Calculated properties

[PBEsol+DMFT] Ta2Co (space group I4/mcm): largest paramagnetic-state d-shell local moment at long times = 0.045 μB, largest unscreened (instantaneous) d-shell local moment = 1.435 μB, mass enhancement factor = 1.076
[PBEsol] Sr4Sb2O (space group I4mm): effective mass of electrons = 0.20 mₑ
[PBEsol] Co2NiMgC (space group P4/mmm): mass density = 6.773 g/cm³, avg. NN distance r_NN = 2.018 Å, mean Co–neighbor distance (2 nearest neighbors) = 1.858 Å, mean Ni–neighbor distance (2 nearest neighbors) = 1.890 Å
[HSE06] CaFeMnGe2 (space group I-4m2): density of electronic states g(E) within roughly 0.2 eV on either side of the Fermi level = 0.356 states/eV per atom, spin polarization near E_F = -20.55 %, highest spin moment of any atom = 4.141 μB
[PET-OMat-S (machine-learned potential)] CsRbZn2P2 (space group P-3m1): stiffness matrix element C44 = 11.33 GPa, Poisson's ratio ν_H in the Hill approximation = 0.239, isotropic aggregate V_P = 3.898 km/s, polycrystalline shear wave velocity = 2.283 km/s, Debye temperature derived from elastic moduli = 247.9 K
[Stillinger-Weber (force field)] Cd5SSe3Te (space group R3m), +2.4% uniaxial strain along [11-20]: lowest zone-center optical phonon frequency (negative if imaginary) = 37.78 cm⁻¹
[r²SCAN+SOC] InGa5P3Sb3 (space group P3m1), at the lattice parameters of InGa5P3As3: density of electronic states g(E) within roughly 0.4 eV on either side of the Fermi level = 0.116 states/eV per atom
[HSE06] PdNiSn4 (space group P4/mmm), at 2 GPa: density of electronic states g(E) within roughly 0.2 eV on either side of the Fermi level = 0.331 states/eV per atom
[r²SCAN+D3(BJ)-ATM] FrGaO2 (space group I-42d), -3.6% biaxial strain in the (001) plane (remark: without LO-TO splitting): ω_max(Γ) = 854 cm⁻¹
[GW (G0W0 from r²SCAN)] CaTl2I4 (space group C2/m), -1.2% uniaxial strain along [010]: calculated minimum direct band gap = 4.335 eV
[WC] Pt2CuZn (space group Pmmm): density of electronic states g(E) within roughly 0.2 eV on either side of the Fermi level = 0.350 states/eV per atom, Fermi-surface average of v_F = 7.211 10⁵ m/s
[revM11] ZrS3 (space group P21/m), -1% uniaxial strain parallel to [100]: calculated band gap = 7.04 eV; vs observed: unstrained ZrS3 (ZrSe3 type, P21/m): optical gap = 2.08 eV (single crystal, indirect exciton gap, E perpendicular to b, optical absorption)
[RPA@r²SCAN] Te2AsPI2 (space group Pm): TeAsI–TePI mixing energy (P3m1 endmembers as reference) = -10.49 meV/atom
[PBEsol] Hf2NS (space group P63/mmc): V/N = 14.0 Å³/atom
[r2SCAN] TaWMoRu (space group F-43m): density of electronic states g(E) within roughly 0.2 eV on either side of the Fermi level = 0.695 states/eV per atom, Fermi-surface average of v_F = 4.097 10⁵ m/s
[r²SCAN+D3(BJ)-ATM] Na2H4O2BrI (space group Pmm2) (remark: doubtful): hole eff. mass (directional harmonic avg.) = 1.037 mₑ
[r2SCAN] VPd2Au (space group Fmmm): density of electronic states g(E) within roughly 0.4 eV on either side of the Fermi level = 0.636 states/eV per atom, maximum phonon frequency at Γ (simulation cell) = 214.2 cm⁻¹, highest spin moment of any atom = 2.109 μB
[PBEsol] Ba2LuPO6 (space group Fm-3m) (remark: without LO-TO splitting): ω_max(Γ) = 751 cm⁻¹
[r2SCAN] Li3PSe4 (space group P-43m): V/N = 30.5 Å³/atom
[LDA] NaAgF6 (space group R-3), +2% strain along [1-100], no Poisson relaxation: strain-induced change in total energy = 0.763 meV/atom, uniaxial stress (+ tensile, − compressive) = 0.953 GPa
[PBEsol on HSE06 bands+SOC] MgZn2O3 (space group I-4m2): orientation-averaged electron mobility at 300 K = 242.0 cm²/Vs, basal-plane electron mobility at 300 K = 242.5 cm²/Vs, electron mobility along the c axis at 300 K = 241.1 cm²/Vs
[PBEsol] CuAl2-type Fe2B, pressurized to 16 GPa (remark: without LO-TO splitting): ω_max(Γ) = 634 cm⁻¹
[PBEsol] Li3Zn (space group Fm-3m): V/N = 15.9 Å³/atom
[r2SCAN] RuSn2 (space group I4/mcm), +1.6% biaxial (100) strain at constant perpendicular cell length: calculated band gap = 0.00 eV